formula & symmetry & case & method & remark & result \\
\hline
ThYN2 & P4/mmm & - & r²SCAN & - & enthalpy of formation -1.82 eV atom⁻¹ \\
Cr5V4 & I4/mmm & - & PBEsol & - & atomic volume 11.8 Å³ per atom \\
Zr2Sr3O7 & I4/mmm & - & HSE06 & - & net magnetization 0.00 Bohr magnetons per atom \\
ScSI & Pmmn & - & optB86b-vdW & - & atomic volume 29.1 Å³ per atom \\
AsS2 & P2_1 & - & evGW0 & - & computed VBM–CBM gap 2.51 eV \\
CsCl-type OsHf & - & - & r²SCAN & - & density ρ 17.93 g/cc; E_hull (compound itself excluded from the hull) -236 meV atom⁻¹; crystal binding energy relative to isolated atoms 8.01 eV atom⁻¹; N(EF) 0.13 per eV per atom \\
V6Ni16Si7 & Fm-3m & - & r²SCAN & - & enthalpy of formation -0.50 eV atom⁻¹ \\
ScLaSe3 & Pnma & - & HSE06 & - & net magnetization 0.00 Bohr magnetons per atom \\
AgIr3La6 & Cm & - & r²SCAN & - & bulk modulus B0 34 GPa \\
Sc3MgC4 & Immm & - & r²SCAN & - & atomic volume 14.2 Å³ per atom \\
Ni2CaGe2 & I4/mmm & - & PBEsol & - & electrical resistivity of a square nanowire 8 nm wide at 300 K 24.5 uOhm cm \\
Be5Sc & P6/mmm & (0001) face & r²SCAN & - & E_surf 2.51 J m-2 \\
C14 V2Zr & - & - & r²SCAN & - & net magnetization 0.34 Bohr magnetons per atom \\
ZnCN2 & I-42d & (110) face & the study of adsorption in HSE06+D4 (starting from r2SCAN's structures) & - & ΔE_ads of H (HSE06-D4) 1.27 eV \\
ZnBa3O4 & Pnma & - & r²SCAN & - & atomic volume 17.8 Å³ per atom \\
GaNi2Sc & P6_3/mmc & (10-16) face, spin-restricted & r²SCAN & - & WF 3.69 eV \\
InBiSe3 & Pnma & - & G0W0@r2SCAN (with r2SCAN's spin-orbit coupling added) & - & minimum vertical band gap from one-shot GW with spin-orbit coupling 1.58 eV; computed G₀W₀+SOC gap difference Eg(direct) − Eg(fundamental) 0.21 eV \\
ZnGeF6 & R-3 & - & r2SCAN+U, scaled to measurement & - & Eem(Mn²⁺) from r²SCAN+U 2.23 eV \\
GaSrLiN2 & C2/m & - & an estimate of Ce³⁺'s light (r2SCAN+U ΔSCF and a learned potential's force constants, scaled to measurement) & - & estimated photon energy of 5d → 4f emission from trivalent cerium 2.10 eV \\
ScSbS3 & P2_1/m & - & r²SCAN & - & bulk modulus B0 25 GPa \\
Mn2Ho2O7 & Fd-3m & - & r2SCAN+rVV10 & - & enthalpy of formation -3.05 eV atom⁻¹ \\
Mn3BaO6 & C2/m & - & r²SCAN & - & shear modulus G 74 GPa; Young's modulus 189 GPa \\
Al2Si2O7 & C2/c & - & HSE06 & - & computed minimum direct energy gap 7.20 eV \\
ordered Cd0.5Zn0.5Te & P-4m2 & (100) face & r2SCAN+rVV10 & - & E_surf 0.40 J m-2 \\
Pd5B & P2_1/c & (001) face & r²SCAN & - & E_surf 1.68 J m-2 \\
Cs2PbO2 & P-1 & - & r2SCAN+rVV10 & - & density ρ 6.07 g/cc; E_hull (compound itself excluded from the hull) -15 meV atom⁻¹; crystal binding energy relative to isolated atoms 3.50 eV atom⁻¹ \\
Be4CdTe5 & I-4m2 & Li-on-Be substitution (Li_Be) & a hydrogen-like model (on r2SCAN+rVV10's band mass) & a hydrogen-like estimate & trap depth of the deepest defect level, relative to the nearest band edge 0.09 eV; acceptor level above the VBM 0.09 eV \\
Mn3Ca2O8 & C2/m & (31-1) face & r2SCAN+U & - & IP 5.88 eV \\
Ca3Al2O6 & I4/mmm & - & HSE06 & - & net magnetization 0.00 Bohr magnetons per atom \\
NaCs2AsBr6 & Fm-3m & - & r2SCAN+rVV10 & - & enthalpy of formation -1.41 eV atom⁻¹ \\
IrInO4 & P2_1/c & (11-1) face & r2SCAN+rVV10 & - & WF 5.98 eV \\
6H-perovskite Ir2Ba3LiO9 & - & neutral O monovacancy (V_O) & PBEsol & - & vacancy-induced Δμ_tot 1.12 Bohr magnetons \\